Simulation summary

Si(100)-2×1 saturated with one OH and one H per dimer (OH groups aligned on one side of the row), band of the symmetric C-H stretch of CH2 bonded to C and N (the higher in wavenumber of 2 such; one mode per cell) at the reacting site after the step O-H* + Hf(NEtMe)4 → O-Hf(NEtMe)3* + HNEtMe, 1.2 nm² cell by PBEsol (remark: not checked against measurements; the product may have lower forms; rough, from few k-points) -> IR intensity per cell summed over both in-plane directions 16 km/mol